{"compound": "GaCoMn2", "space_group": "F-43m", "method": "WC", "remark": "doubtful: the run may have ended in a false, metastable or unconverged electronic or spin state", "D(E) averaged from about 0.2 eV below to about 0.2 eV above EF [states/eV per atom]": 1.122, "Fermi-surface average of vF [10⁵ m/s]": 2.174, "spin polarisation of the electronic states near the Fermi level [%]": -42.90, "max. atomic spin moment ms [μB]": 3.107}
{"compound": "CuCd5", "space_group": "Pmmm", "system": "in the Ag5Cu lattice", "method": "HSE06", "D(E) averaged from about 0.2 eV below to about 0.2 eV above EF [states/eV per atom]": 0.261}
{"compound": "SrAuBi", "space_group": "I41md", "method": "HSE06", "D(E) averaged from about 0.2 eV below to about 0.2 eV above EF [states/eV per atom]": 0.247}
{"compound": "Ir2Si", "space_group": "Fm-3m", "method": "LDA", "D(E) averaged from about 0.2 eV below to about 0.2 eV above EF [states/eV per atom]": 0.800, "Fermi-surface average of vF [10⁵ m/s]": 6.749, "Hill shear modulus [GPa]": 77.20, "aggregate Young's modulus Y (VRH) [GPa]": 212.6, "second-order elastic constant C11 [GPa]": 492.6, "second-order elastic constant C12 [GPa]": 186.3}
{"compound": "Ti2Ru3Al", "space_group": "P4/mmm", "system": "+1.2% biaxial strain in the (001) plane", "method": "r²SCAN", "remark": "doubtful", "D(E) averaged from about 0.2 eV below to about 0.2 eV above EF [states/eV per atom]": 0.437}
{"compound": "AlMo2C", "space_group": "R-3m", "system": "in the Ti2AlC lattice", "method": "r²SCAN", "D(E) averaged from about 0.2 eV below to about 0.2 eV above EF [states/eV per atom]": 1.099, "Fermi-surface average of vF [10⁵ m/s]": 3.023}
{"compound": "MgLa2Y", "space_group": "I-4m2", "method": "r²SCAN+SOC", "remark": "doubtful: the average over energy may be far from the value at the Fermi level itself, and can even change the other way", "D(E) averaged from about 0.2 eV below to about 0.2 eV above EF [states/eV per atom]": 1.394}
{"compound": "Al3CuY2", "space_group": "Cm", "method": "rVV10", "D(E) averaged from about 0.2 eV below to about 0.2 eV above EF [states/eV per atom]": 0.668}
{"compound": "AlZn3", "space_group": "Pm-3m", "method": "LDA", "D(E) averaged from about 0.2 eV below to about 0.2 eV above EF [states/eV per atom]": 0.290, "Fermi-surface average of vF [10⁵ m/s]": 13.62}
{"compound": "WTaSi2C4", "space_group": "P3m1", "method": "HISS+SOC", "D(E) averaged from about 0.2 eV below to about 0.2 eV above EF [states/eV per atom]": 0.273}
{"compound": "VCs2I3F", "space_group": "Immm", "system": "+2% uniaxial deformation along [010]", "method": "LDA", "D(E) averaged from about 0.2 eV below to about 0.2 eV above EF [states/eV per atom]": 0.456, "spin polarisation of the electronic states near the Fermi level [%]": 100, "max. atomic spin moment ms [μB]": 2.903}
{"compound": "NiRu2", "space_group": "P-3m1", "system": "on the lattice of NiCu2", "method": "LDA", "D(E) averaged from about 0.2 eV below to about 0.2 eV above EF [states/eV per atom]": 1.243, "Fermi-surface average of vF [10⁵ m/s]": 3.988}
{"compound": "Zr4Cr", "space_group": "R-3m", "method": "HSE06", "D(E) averaged from about 0.2 eV below to about 0.2 eV above EF [states/eV per atom]": 0.608, "Hill shear modulus [GPa]": 48.83, "aggregate Young's modulus Y (VRH) [GPa]": 127.5, "second-order elastic constant C11 [GPa]": 170.3, "second-order elastic constant C12 [GPa]": 72.99, "second-order elastic constant C13 [GPa]": 73.73}
{"compound": "TiGe", "space_group": "Immm", "method": "v2-sregTM", "D(E) averaged from about 0.2 eV below to about 0.2 eV above EF [states/eV per atom]": 0.640}
{"compound": "ordered In0.75Al0.25", "space_group": "Cmmm", "method": "LDA (VWN)", "D(E) averaged from about 0.2 eV below to about 0.2 eV above EF [states/eV per atom]": 0.444}
{"compound": "In4NAs3", "space_group": "P3m1", "system": "at 4.5 GPa", "method": "PBEsol", "D(E) averaged from about 0.2 eV below to about 0.2 eV above EF [states/eV per atom]": 0.100}
{"compound": "Ta2PdSi2", "space_group": "Immm", "system": "on the lattice of Zr2PdSi2", "method": "r²SCAN", "D(E) averaged from about 0.2 eV below to about 0.2 eV above EF [states/eV per atom]": 0.306}
{"compound": "Au2Co4MnMgN2", "space_group": "I4/mmm", "method": "r²SCAN", "D(E) averaged from about 0.2 eV below to about 0.2 eV above EF [states/eV per atom]": 0.470, "spin polarisation of the electronic states near the Fermi level [%]": -60.69, "max. atomic spin moment ms [μB]": 3.068}
{"compound": "Nb3Co2Cu", "space_group": "P-3m1", "system": "+2% uniaxial strain along [11-20], other dimensions held", "method": "r²SCAN", "D(E) averaged from about 0.2 eV below to about 0.2 eV above EF [states/eV per atom]": 0.837, "energy relative to the unstrained structure [meV/atom]": 5.180, "σ_uniaxial (tensile > 0) [GPa]": 5.600}
{"compound": "Pt2Co", "space_group": "Immm", "method": "r²SCAN", "D(E) averaged from about 0.2 eV below to about 0.2 eV above EF [states/eV per atom]": 0.701, "Fermi-surface average of vF [10⁵ m/s]": 4.487, "spin polarisation of the electronic states near the Fermi level [%]": -33.74, "max. atomic spin moment ms [μB]": 2.191}
{"compound": "CuPt2Hf", "space_group": "I4/mmm", "method": "r²SCAN", "D(E) averaged from about 0.2 eV below to about 0.2 eV above EF [states/eV per atom]": 0.345, "Fermi-surface average of vF [10⁵ m/s]": 6.146}
{"compound": "SnCdTe2", "space_group": "R-3m", "system": "in the PbSnTe2 lattice", "method": "HSE06", "D(E) averaged from about 0.2 eV below to about 0.2 eV above EF [states/eV per atom]": 0.064}
{"compound": "Zr3N2", "space_group": "R-3m", "method": "LDA", "D(E) averaged from about 0.2 eV below to about 0.2 eV above EF [states/eV per atom]": 0.523}
{"compound": "ZrNbMoPd", "space_group": "F-43m", "method": "PBEsol", "D(E) averaged from about 0.2 eV below to about 0.2 eV above EF [states/eV per atom]": 0.802, "Fermi-surface average of vF [10⁵ m/s]": 3.699, "Hill shear modulus [GPa]": 65.79, "aggregate Young's modulus Y (VRH) [GPa]": 177.0, "second-order elastic constant C11 [GPa]": 264.2, "second-order elastic constant C12 [GPa]": 153.7}
{"compound": "Pt2Nb", "space_group": "Immm", "system": "under biaxial strain of +1.6% in the (001) plane, other dimensions fixed", "method": "HSE06", "D(E) averaged from about 0.2 eV below to about 0.2 eV above EF [states/eV per atom]": 0.452, "Fermi-surface average of vF [10⁵ m/s]": 7.451, "energy relative to the unstrained structure [meV/atom]": 15.37, "half-trace of the in-plane stress tensor (compression negative) [GPa]": 9.397}
{"compound": "CuHg", "space_group": "P-6m2", "method": "sX-LDA", "D(E) averaged from about 0.2 eV below to about 0.2 eV above EF [states/eV per atom]": 0.260}
{"compound": "TiHf2Se6", "space_group": "R-3", "system": "biaxial ε∥ = +3%, (0001) plane", "method": "rVV10", "D(E) averaged from about 0.2 eV below to about 0.2 eV above EF [states/eV per atom]": 0.241, "energy relative to the unstrained structure [meV/atom]": 16.55, "half-trace of the in-plane stress tensor (compression negative) [GPa]": 3.450}
{"compound": "CaGe", "space_group": "Cmcm", "system": "biaxial ε∥ = +3%, (001) plane", "method": "r²SCAN", "D(E) averaged from about 0.2 eV below to about 0.2 eV above EF [states/eV per atom]": 0.383, "energy relative to the unstrained structure [meV/atom]": 14.46, "half-trace of the in-plane stress tensor (compression negative) [GPa]": 3.005}
{"compound": "Ag3RhHf2", "space_group": "P4mm", "method": "LDA", "D(E) averaged from about 0.2 eV below to about 0.2 eV above EF [states/eV per atom]": 0.598}
{"compound": "Au2Nb3", "space_group": "I4/mmm", "system": "+1.5% uniaxial deformation along [100]", "method": "BLYP", "D(E) averaged from about 0.2 eV below to about 0.2 eV above EF [states/eV per atom]": 0.749, "energy relative to the unstrained structure [meV/atom]": 1.559, "σ_uniaxial (tensile > 0) [GPa]": 1.776}
{"compound": "CaScGe2", "space_group": "Amm2", "method": "TPSS", "D(E) averaged from about 0.2 eV below to about 0.2 eV above EF [states/eV per atom]": 0.599, "Fermi-surface average of vF [10⁵ m/s]": 3.706}
{"compound": "CoHf4P", "space_group": "I422", "method": "TM", "D(E) averaged from about 0.2 eV below to about 0.2 eV above EF [states/eV per atom]": 0.906}